{"compound": "first intermediate in the aqueous cleavage of the Hf-O bond of Hf(OH)3-OTi(OH)3 (a cluster model of doped or mixed HfO2) by H3PO4", "system": "3 further explicit waters, etchant at 1 mol/L, a path on which the metal first binds the new group; at this point: with the bond whole and a new group other than water on the metal", "method": "B3LYP-D4/C-PCM", "hafnium–oxygen separation along the bond to the leaving group [Å]": 2.060}
{"compound": "the reactant complex of the gas-phase reaction Hf(CH3O)3Cp + SiF(OH)(OSiH3)2 → Hf(OSiF(OSiH3)2)(CH3O)2Cp + CH3OH", "system": "singlet; second reactant: a molecular model of a silanol beside a fluoride; surface modeled: silica", "method": "ωB97X-D3(BJ)", "distance between the Hf and O atoms whose bond is broken in the reaction [Å]": 2.02, "bond order (Mayer) of the Hf–O bond broken on going from reactants to products": 0.83, "distance between the H and O atoms whose bond is broken in the reaction [Å]": 0.98, "bond order (Mayer) of the H–O bond broken on going from reactants to products": 0.83, "r(Hf–O) for the bond made in the reaction [Å]": 2.37, "Mayer bond order of the Hf–O bond formed in the reaction": 0.35}
{"compound": "intermediate formed during Hf–O scission of the HfO2 model cluster Hf(OH)3-OHf(OH)3 by aqueous HF", "system": "3 further explicit waters, etchant at 1 mol/L, a path on which the metal first binds the new group; at this point: with the bond whole and a new group other than water on the metal", "method": "B3LYP-D4/C-PCM", "hafnium–oxygen separation along the bond to the leaving group [Å]": 2.194, "new-bond length d(Hf–F) [Å]": 2.024, "angle of the new bond relative to the bond to the leaving group [degrees]": 84}
{"compound": "gaseous Hf(OtBu)2⁻", "system": "doublet, anion of: bis(tert-butoxo)hafnium", "method": "ωB97X-D3(BJ)", "central atom–ligand distance d(Hf–O) [Å]": 1.981, "angle O-Hf-O [degrees]": 178}
{"compound": "intermediate of the gas-phase reaction Hf(CH3O)3Cp + Si(NH2)4 → Hf(CH3O)2(NH2)Cp + Si(NH2)3(OCH3)", "system": "singlet, with both the old and the new bonds; second reactant: a molecular model of an amino group; surface modeled: silicon nitride", "method": "ωB97X-D3(BJ)", "distance between the Hf and O atoms whose bond is broken in the reaction [Å]": 2.25, "bond order (Mayer) of the Hf–O bond broken on going from reactants to products": 0.41, "distance between the Si and N atoms whose bond is broken in the reaction [Å]": 1.79, "bond order (Mayer) of the Si–N bond broken on going from reactants to products": 0.99, "r(Hf–N) for the bond made in the reaction [Å]": 2.39, "Mayer bond order of the Hf–N bond formed in the reaction": 0.46}
{"compound": "gaseous HfO", "system": "name: hafnium monoxide", "method": "ωB97X-D3(BJ)", "distance between Hf and O [Å]": 1.723}
{"compound": "an intermediate of the gas-phase reaction Hf(CH3O)3Cp + HOSiH2OSiH2OH → Hf(OSiH2OSiH2OH)(CH3O)3 + CpH", "system": "singlet, whose only reacting bonds are the old H-O and the new Hf-O and the new H-C; path: direct proton transfer from the second OH; second reactant: a molecular model of a pair of neighbouring silanols; surface modeled: silica", "method": "ωB97X-D3(BJ)", "r(Hf–O) for the bond made in the reaction [Å]": 2.37, "Mayer bond order of the Hf–O bond formed in the reaction": 0.32, "r(H–C) for the bond made in the reaction [Å]": 1.10, "Mayer bond order of the H–C bond formed in the reaction": 0.91, "r(H–O) for the bond made in the reaction [Å]": 3.62, "Mayer bond order of the H–O bond formed in the reaction": 0.00}
{"compound": "TS3 for Hf–O bond cleavage in Hf(OH)3-OHf(OH)3 (HfO2 cluster model) by aqueous H2PO4⁻", "system": "3 further explicit waters, etchant at 1 mol/L, a path on which the metal first binds the new group; at this point: 2 H transfers", "method": "B3LYP-D4/C-PCM", "hafnium–oxygen separation along the bond to the leaving group [Å]": 2.122, "modulus of the imaginary frequency ω_i [cm-1]": 600}
{"compound": "product complex of the gas-phase reaction Hf(CH3O)3Cp + HOSiH2OSiH2OH → Hf(OSiH2OSiH2OH)(CH3O)2Cp + CH3OH", "system": "singlet; path: direct proton transfer from the second OH; second reactant: a molecular model of a pair of neighbouring silanols; surface modeled: silica", "method": "ωB97X-D3(BJ)", "distance between the Hf and O atoms whose bond is broken in the reaction [Å]": 2.37, "bond order (Mayer) of the Hf–O bond broken on going from reactants to products": 0.33, "H-O distance (shorter bond that the reaction breaks) [Å]": 1.82, "H-O Mayer bond order (shorter bond that the reaction breaks)": 0.09, "H-O distance (longer bond that the reaction breaks) [Å]": 3.31, "H-O Mayer bond order (longer bond that the reaction breaks)": 0.00}
{"compound": "gas-phase reaction Hf(CH3O)(MeCp)2(CH3) + HOSiH2OSiH2OH → Hf(OSiH2OSiH2OH)(MeCp)2(CH3) + CH3OH", "system": "second reactant: a molecular model of a pair of neighbouring silanols; surface modeled: silica", "method": "ωB97X-D3(BJ)", "new Hf–O bond length in the first product [Å]": 1.98, "Hf–O Mayer bond order in the first product (new bond)": 0.92, "Hirshfeld atomic charge of hafnium in product 1 [e]": 0.58, "d(H–O) of the new bond in the second product [Å]": 0.96, "Mayer bond order between the newly bonded H and O atoms in the second product": 0.98}
{"compound": "transition state in the aqueous cleavage of the Hf-O bond of Hf(OH)3-OSi(OH)3 (a cluster model of a silicate of Hf) by OH⁻", "system": "3 further explicit waters, etchant at 1 mol/L, hydrolysis; at this point: Hf-O breaks", "method": "B3LYP-D4/C-PCM", "hafnium–oxygen separation along the bond to the leaving group [Å]": 3.282, "modulus of the imaginary frequency ω_i [cm-1]": 75}
{"compound": "intermediate in the aqueous cleavage of the Hf-O bond of HfF3-OSi(OH)3 (a cluster model of a silicate of Hf) by HCl", "system": "3 further explicit waters, etchant at 1 mol/L, its parts already together, a path on which the metal first binds the new group; at this point: with the bond whole and a new group other than water on the metal", "method": "B3LYP-D4/C-PCM", "hafnium–oxygen separation along the bond to the leaving group [Å]": 2.280, "new-bond length d(Hf–Cl) [Å]": 2.527, "angle of the new bond relative to the bond to the leaving group [degrees]": 86}
{"compound": "reactant complex of the gas-phase reaction Hf(CH3O)3Cp + cyclo[OSiH2OSiH2OSiH2] → Hf(OSiH2OSiH2OSiH2OCH3)(CH3O)2Cp", "system": "singlet; second reactant: a molecular model of a siloxane ring of three Si; surface modeled: silica", "method": "ωB97X-D3(BJ)", "distance between the Hf and O atoms whose bond is broken in the reaction [Å]": 2.04, "bond order (Mayer) of the Hf–O bond broken on going from reactants to products": 0.69, "distance between the Si and O atoms whose bond is broken in the reaction [Å]": 1.71, "bond order (Mayer) of the Si–O bond broken on going from reactants to products": 0.86, "r(Hf–O) for the bond made in the reaction [Å]": 2.23, "Mayer bond order of the Hf–O bond formed in the reaction": 0.35}
{"compound": "gaseous Hf(OiPr)3⁺", "system": "singlet, cation of: triisopropoxohafnium", "method": "ωB97X-D3(BJ)", "central atom–ligand distance d(Hf–O) [Å]": 1.873, "angle O-Hf-O [degrees]": 112}
{"compound": "fourth transition state in the aqueous cleavage of the Hf-O bond of Hf(OH)3-OZr(OH)3 (a cluster model of doped or mixed HfO2) by H2O2 (keeping its O-O bond)", "system": "3 further explicit waters, etchant at 1 mol/L, a path on which the metal first binds the new group; at this point: 2 H transfers", "method": "B3LYP-D4/C-PCM", "hafnium–oxygen separation along the bond to the leaving group [Å]": 2.414, "modulus of the imaginary frequency ω_i [cm-1]": 754}
{"compound": "gas-phase reaction Hf(N(CH3)2)3Cp + HOSiH2OSiH2OH → Hf(OSiH2OSiH2OH)(N(CH3)2)2Cp + HN(CH3)2", "system": "second reactant: a molecular model of a pair of neighbouring silanols; surface modeled: silica", "method": "ωB97X-D3(BJ)", "new Hf–O bond length in the first product [Å]": 1.97, "Hf–O Mayer bond order in the first product (new bond)": 0.97, "Hirshfeld atomic charge of hafnium in product 1 [e]": 0.68, "d(H–N) of the new bond in the second product [Å]": 1.01, "Mayer bond order between the newly bonded H and N atoms in the second product": 0.98}